DFT results

one excess Mo atom in amorphous Si-rich silicon nitride (SiN) hydrogenated to 13 at.% H (charge state 0, averaged over cells) was studied in DFT-r2SCAN (remark: not checked against measurements; the glass is a bond-switching model; a lower path may be missing), where its migration barrier over 10 Å from the lowest-energy site equals 3.50 eV.
Within PBEsol on r²SCAN geometries, a single interstitial Ag atom in a-GeSe (charge state +1, averaged over cells) (remark: not checked against measurements; a learned potential made the glass) is found to have a migration barrier over 10 Å from the lowest-energy site of 0.53 eV.
Within r²SCAN+rVV10 on r²SCAN geometries, a single interstitial Ru atom in a-ZrSiO4 (charge state 0, averaged over cells) (remark: not checked against measurements; a learned potential made the glass; an electronic state is unsure) is found to have a migration barrier over 10 Å from the lowest-energy site of 2.02 eV.
an extra Co atom in amorphous WO3 (charge +3, mean over cells) was studied in PBEsol on r²SCAN geometries (remark: not checked against measurements; a learned potential made the glass; a saddle is unconfirmed; a lower path may be missing), where its migration barrier over 10 Å from the lowest-energy site equals 2.85 eV.
Within HSE06 on r²SCAN geometries, a single interstitial Mo atom in a-MgSiO3 (charge state +1, averaged over cells) (remark: not checked against measurements; a learned potential made the glass; an electronic state is unsure) is found to have a migration barrier over 10 Å from the lowest-energy site of 2.83 eV.
Within PBEsol on r²SCAN geometries, a single interstitial W atom in a-HfO2 (charge state +5, averaged over cells) (remark: not checked against measurements; a learned potential made the glass; a saddle is unconfirmed; a lower path may be missing) is found to have a migration barrier over 10 Å from the lowest-energy site of 6.24 eV.
Within r²SCAN+rVV10 on r²SCAN geometries, an extra Zr atom in amorphous HfO2 (charge +4, mean over cells) (remark: not checked against measurements; a learned potential made the glass; a saddle is unconfirmed; a lower path may be missing) is found to have a migration barrier over 10 Å from the lowest-energy site of 5.91 eV.
a single interstitial Zn atom in a-Zn2SiO4 (charge state +2, averaged over cells) was studied in DFT-r2SCAN (remark: not checked against measurements; a learned potential made the glass), where its migration barrier over 10 Å from the lowest-energy site equals 1.93 eV.
Within r²SCAN+rVV10 on r²SCAN geometries, atomic Ag incorporated interstitially in a-C:H ([H] = 36 at.%) (charge state +1, averaged over cells) (remark: not checked against measurements; the glass is a bond-switching model) is found to have a migration barrier over 10 Å from the lowest-energy site of 1.41 eV.
a single interstitial Ir atom in a-La2Si2O7 (charge state 0, averaged over cells) was studied in DFT-r2SCAN (remark: not checked against measurements; a learned potential made the glass), where its migration barrier over 10 Å from the lowest-energy site equals 2.42 eV.
Within DFT-r2SCAN, a single interstitial Rh atom in a-Si4O5N2 (charge state 0, averaged over cells) (remark: not checked against measurements; a learned potential made the glass) is found to have a migration barrier over 10 Å from the lowest-energy site of 2.71 eV.
interstitial Co in H-free amorphous SiOC at 9% C (charge state +1, averaged over cells) was studied in DFT-r2SCAN (remark: not checked against measurements; the glass is a bond-switching model), where its migration barrier over 10 Å from the lowest-energy site equals 1.01 eV.
a single interstitial Rh atom in a-Ge2As3Se5 (charge state +1, averaged over cells) was studied in r²SCAN+rVV10 on r²SCAN geometries (remark: not checked against measurements; a learned potential made the glass; the guest binds to a flaw of the glass in some cells; may be too low, as a lower state was found; a lower path may be missing), where its migration barrier over 10 Å from the lowest-energy site equals 1.73 eV.
Within PBEsol on r²SCAN geometries, a single interstitial Mn atom in a-Si2N2O (charge state +1, averaged over cells) (remark: not checked against measurements; a learned potential made the glass; the guest binds to a flaw of the glass in some cells; may be too low, as a lower state was found; a lower path may be missing) is found to have a migration barrier over 10 Å from the lowest-energy site of 1.84 eV.
normal-density amorphous SiO2 prepared by bond switching with a single Ag interstitial (charge state +1, averaged over cells) was studied in PBEsol on r²SCAN geometries (remark: not checked against measurements; the glass is a bond-switching model), where its migration barrier over 10 Å from the lowest-energy site equals 0.57 eV.
Within r²SCAN+rVV10 on r²SCAN geometries, a single interstitial Co atom in a-HfAl2O5 (charge state 0, averaged over cells) (remark: not checked against measurements; a learned potential made the glass; charge or spin leaves the guest in some cells; an electronic state is unsure) is found to have a migration barrier over 10 Å from the lowest-energy site of 2.39 eV.